{"compound": "B₂O₃/WSe₂ monolayer", "method": "r2SCAN meta-GGA", "remark": "a learned potential made the glass; this method failed its lab check", "insulator density [g/cm³]": 1.553, "insulator's optical permittivity": 1.930}
{"compound": "Nd₀.₉In₀.₁O₁.₅/Ge", "method": "r2SCAN meta-GGA", "remark": "a learned potential made the glass; this method failed its lab check", "insulator density [g/cm³]": 6.586, "insulator's optical permittivity": 4.141}
{"compound": "Hf₀.₆Nb₀.₄O₁.₆N₀.₄/GaN", "method": "r2SCAN meta-GGA", "remark": "a learned potential made the glass", "insulator density [g/cm³]": 7.045, "insulator's optical permittivity": 4.961}
{"compound": "Ta₀.₇Y₀.₃O₂.₂/GaN", "method": "r2SCAN meta-GGA", "remark": "a learned potential made the glass", "insulator density [g/cm³]": 6.645, "insulator's optical permittivity": 3.810}
{"compound": "amorphous Al0.6La0.4O1.5 on GaN", "method": "r2SCAN meta-GGA", "remark": "a learned potential made the glass", "insulator density [g/cm³]": 4.469, "insulator's optical permittivity": 3.275}
{"compound": "Hf₀.₆Sc₀.₄O₁.₈/Ge", "method": "r2SCAN meta-GGA", "remark": "a learned potential made the glass; this method failed its lab check", "insulator density [g/cm³]": 7.008, "insulator's optical permittivity": 4.088}
{"compound": "amorphous Ta0.6Hf0.4O2.3 on GaN", "method": "r2SCAN meta-GGA", "remark": "a learned potential made the glass", "insulator density [g/cm³]": 7.550, "insulator's optical permittivity": 4.013}
{"compound": "amorphous Hf0.7Si0.3O1.71N0.19 on 4H-SiC", "method": "r2SCAN meta-GGA", "remark": "a learned potential made the glass", "insulator density [g/cm³]": 6.615, "insulator's optical permittivity": 3.489}
{"compound": "Ga₀.₉Al₀.₁O₁.₅/Si", "method": "r2SCAN meta-GGA", "remark": "a learned potential made the glass; this method failed its lab check", "insulator density [g/cm³]": 4.741, "insulator's optical permittivity": 3.278}
{"compound": "Si₀.₈Y₀.₂O₁.₉/GaN", "method": "r2SCAN meta-GGA", "remark": "a learned potential made the glass", "insulator density [g/cm³]": 2.663, "insulator's optical permittivity": 2.348}
{"compound": "Be₀.₉Ti₀.₁O₁.₁/WSe₂ monolayer", "method": "r2SCAN meta-GGA", "remark": "a learned potential made the glass; this method failed its lab check", "insulator density [g/cm³]": 2.535, "insulator's optical permittivity": 2.956}
{"compound": "amorphous Tm0.6Al0.4O0.91N0.39 on InGaAs2", "method": "r2SCAN meta-GGA", "remark": "a learned potential made the glass; this method failed its lab check", "insulator density [g/cm³]": 7.079, "insulator's optical permittivity": 4.012}